Computed values

PBEsol on rescaled r2SCAN geometries predicts that interstitial C paired with interstitial N in Ru (P63/mmc) (separated by 3.53 Å, 1 host atom adjacent to both, 6 Ru around C, 6 Ru around N, 96-site supercell) (remark: not checked against measurements) has a binding energy (positive if they attract) of -0.101 eV. r2SCAN gives the Rh-H pair (Rh on Cu's site and interstitial H) in Cu (Fm-3m) (108-site supercell, 3.18 Å apart, sharing 3 host neighbours, H beside 6 Cu) (remark: not checked against measurements) a binding energy (positive if they attract) of -0.041 eV.